Computed values

gas-phase dissociative electron attachment e⁻ + SnH2Me → SnHMe⁻ + H by B2GP-PLYP-D3(BJ)//ωB97X-D3(BJ) (remark: not checked against measurements) => thermochemical threshold energy at 0 K 1.01 eV